## amorphous Al2O3 surface bearing 7.2 OH groups per nm², reaction MoF6 → MoF5* + F* at a full inhibitor layer of butylphosphonic acid (bound by BuPO3H2 + OH* → PC4H10O3* + H2O; 5.4 per nm²), less one molecule per cell,, 10 Pa gas pressure, 1.11 nm² cell
transition-state theory on HSE06-D3(BJ)//r2SCAN+rVV10 results
remark: not checked against measurements; a higher saddle may lie on the way; an unconfirmed saddle; one patch of a glass that a learned potential made; the reference layer relaxed to a lower form; the slab has a lower form; with estimated vibrations
log10 k_fwd (k_fwd in s⁻¹, adsorbed reactant) at 400 °C: 0.8

## clean (100) surface of TiN, MoCl5 adsorbed on a full inhibitor layer of isopropanol (bound by iPrOH → C3H7O* + ½ H2; 5.0 per nm²), 1.78 nm² periodic slab model
optB88-vdW//r2SCAN+rVV10 results
remark: not checked against measurements; the adsorbed precursor is ionized, so this holds only at about one per cell
adsorption energy of the intact molecule, negative when bound: -1.99 eV

## amorphous SiO2 with 4.1 OH per nm², HfCl4 adsorbed on a full inhibitor layer of phenol (bound by phenol + OH* → C6H5O* + H2O; 4.1 per nm²), less one molecule per cell,, 1.45 nm² cell
transition-state theory on HSE06-D3(BJ)//r2SCAN+rVV10 results
remark: not checked against measurements; one patch of a glass that a learned potential made; the slab has a lower form; with estimated vibrations
Arrhenius activation energy of molecular desorption at 250 °C: 0.61 eV
lg(k_des/s⁻¹), molecular desorption, T = 150 °C: 9.2
lg(k_des/s⁻¹), molecular desorption, T = 250 °C: 10.6
lg(k_des/s⁻¹), molecular desorption, T = 350 °C: 11.6

## bare Ru(10-10) slab, reaction HfCl4 → HfCl4* (between the inhibitors) at a full inhibitor layer of (dimethylamino)trimethylsilane (bound by SiMe3(NMe2) → SiC5H14N* + ½ H2; 2.2 per nm²), 10 Pa gas pressure, 0.92 nm² cell
transition-state theory on rev-vdW-DF2//r2SCAN+rVV10 results
remark: not checked against measurements; from a constrained structure, not a true saddle; its electronic state is in doubt; r2SCAN+rVV10's magnetism here may be an artefact; the top may be a constrained point on the way into the layer; with estimated vibrations
activation energy of the reaction from the adsorbed state, from the local Arrhenius slope at 250 °C: 0.49 eV
log10 k_fwd (k_fwd in s⁻¹, adsorbed reactant) at 250 °C: 8.8
log10(k_−1/s⁻¹) for the reverse step at 250 °C: -4.9
log10 of the reaction probability per surface collision at 250 °C: -2.8

## O-precovered W(110) (θ = 0.5 ML, threefold hollows, 2×1 structure), reaction MoO2Cl2 → MoOCl2* + O* at a full inhibitor layer of aniline (bound by aniline → C6H6N* + ½ H2; 3.5 per nm²), 1.70 nm² periodic slab model
r2SCAN+rVV10 results
remark: not checked against measurements
energy change of reaction from isolated reactants to adsorbed products: -0.61 eV

## aminated monoclinic HfO2(001) with 3.8 × 10¹⁴ cm⁻² bridging NH2 and 3.8 × 10¹⁴ cm⁻² bridging OH, reaction O-H* + Ru(tmm)(CO)3 → O-Ru(CO)3(tmm·H)* (Ru(tmm)(CO)3 = tricarbonyl(trimethylenemethane)ruthenium), 1.06 nm² periodic slab model
ωB97M-V//r2SCAN+rVV10 results
remark: not checked against measurements; the slab has a lower form
energy change of reaction from isolated reactants to adsorbed products: -0.61 eV

## amorphous Si3N4 surface with 4.3 NH2 nm⁻² and 4.3 NH nm⁻², reaction C11H19O2* + H2O → Hthd + OH* at a full inhibitor layer of 2,2,6,6-tetramethyl-3,5-heptanedione (enol) (bound by Hthd + NH2* → C11H19O2* + NH3; 1.7 per nm²), 1.16 nm² periodic slab model
r2SCAN+rVV10 results
remark: one patch of a glass that a learned potential made; the slab has a lower form
Bader charge on the reacting Si atom in the transition state: 3.17 e
Bader charge on the reacting H atom in the transition state: 0.66 e

## bare Cu(111) slab, reaction Ru(tmm)(CO)3 → Ru(tmm)(CO)2* + CO* (Ru(tmm)(CO)3 = tricarbonyl(trimethylenemethane)ruthenium) at a full inhibitor layer of butyl(dimethylamino)dimethylsilane (bound by SiMe2(nBu)(NMe2) → SiC8H20N* + ½ H2; 1.3 per nm²), less one molecule per cell,, 10 Pa gas pressure, 1.48 nm² cell
transition-state theory on rev-vdW-DF2//r2SCAN+rVV10 results
remark: not checked against measurements; the product can fall back, so it assumes a further step that takes 1 s; with estimated vibrations
log10 of the site-normalised net rate (s⁻¹) at 150 °C, parallel reactions not considered: -1.0
log10 of the site-normalised net rate (s⁻¹) at 250 °C, parallel reactions not considered: -3.3
log10 of the site-normalised net rate (s⁻¹) at 350 °C, parallel reactions not considered: -4.9

## bare Mo(110) slab, triisobutylaluminium adsorbed on a full inhibitor layer of butanethiol (bound by BuSH → C4H9S* + ½ H2; 5.9 per nm²), 1.54 nm² periodic slab model
r2SCAN+rVV10 results
closest approach of the molecule's Al to any inhibitor H atom: 2.73 Å
height of the precursor's Al relative to the undisturbed layer's topmost non-H atom: 2.9 Å
total Bader charge of the adsorbed molecule: 0.01 e

## Cu2O(100) with 5.6 bridging OH per nm² (a model of copper's native oxide), carrying the product of O-H* + CoCp2 → O-Co(C5H5)* + CpH, reaction Co(C5H5)* + H2 → CoH* + CpH, 10 Pa gas pressure, 1.43 nm² cell
transition-state theory on r2SCAN+rVV10 results
remark: not checked against measurements; a bond of the adsorbed molecule is much longer than in the gas; a spin crossing wasn't calculated; its electronic state is in doubt; the precursor's own reaction is doubtful
log10 of the site-normalised net rate (s⁻¹) at 150 °C, parallel reactions not considered: -12.9
log10 of the site-normalised net rate (s⁻¹) at 250 °C, parallel reactions not considered: -9.1
log10 of the site-normalised net rate (s⁻¹) at 350 °C, parallel reactions not considered: -6.6
log10 of the site-normalised net rate (s⁻¹) at 450 °C, parallel reactions not considered: -4.8

## hydroxylated monoclinic ZrO2(-111), with 4.5 bridging OH per nm², carrying the product of Ru(C6H6)(chd) → Ru(C6H6)* + chd, reaction Ru(C6H6)* + H2 → Ru(H2)* + C6H6 (with the co-reactant's H-H bond parted), 10 Pa gas pressure, 1.33 nm² cell
transition-state theory on HSE06-D3(BJ)//r2SCAN+rVV10 results
remark: not checked against measurements; a lower path may exist
activation energy of the reaction from the adsorbed state, from the local Arrhenius slope at 250 °C: 0.59 eV
log10 k_fwd (k_fwd in s⁻¹, adsorbed reactant) at 250 °C: 6.3
log10 of the reaction probability per surface collision at 250 °C: -11.9

## hydroxylated wurtzite ZnO(0001), with 5.6 bridging OH per nm², reaction Hf(NMe2)4 → Hf(NMe2)3* + NMe2* (Hf(NMe2)4 = tetrakis(dimethylamido)hafnium) at a full inhibitor layer of aniline (bound by aniline + OH* → C6H6N* + H2O; 4.9 per nm²), 1.44 nm² cell, gas at 10 Pa
transition-state theory on optB88-vdW//r2SCAN+rVV10 results
remark: not checked against measurements; from a constrained structure, not a true saddle; the polar slab has an unscreened field; with estimated vibrations
log10 k_fwd (k_fwd in s⁻¹, adsorbed reactant) at 250 °C: -71.9